HSE06 hybrid DFT predicts that B2FeN3 (R32) (nonmagnetic calculation) (remark: doubtful: it includes the strain energy of another functional's geometry) has an energy relative to the ferromagnetically initialized state of 410.1 meV per Fe atom.
DFT (PBE) gives beta-quartz silica a lowest ω_opt(Γ) (< 0 if imaginary) of -56.74 cm^-1, a relative permittivity εr (electronic contribution, averaged over directions) of 2.354, a n∞ (orientational average) of 1.534 and a birefringence (ne − no) of 0.006. Experiment gives SiO2 (P6222) a refractive index of 1.54 (high (β) quartz, at 589 nm, mean index, high-temperature form) and a size of the birefringence of 0.007 (high quartz, at 589 nm). Experiment gives SiO2 (α-quartz, P3121) an electronic permittivity of 2.4.
GW (G₀W₀@PBE) gives wurtzite aluminum antimonide (P63mc) a theoretical Eg (direct) of 1.707 eV. When AlSb (phase not stated) is measured, the smallest direct gap is 2.3 eV (0 K, at zone centre).
PBE+D3(BJ) gives AgAu2CuSn2 (Immm) (ε = +1.5% along [001], all other strain components zero) a DOS near EF (about ±0.2 eV) of 0.346 states/eV per atom.